{"formula": "Hf2TaZr3GaBi2", "sg": "Amm2", "xc": "WC", "remark": "doubtful: it includes the strain energy of another functional's geometry", "mixing energy relative to Hf3Zr3GaBi2 and Ta3Zr3GaBi2 in the P-62m structure [meV atom⁻¹]": -3.512}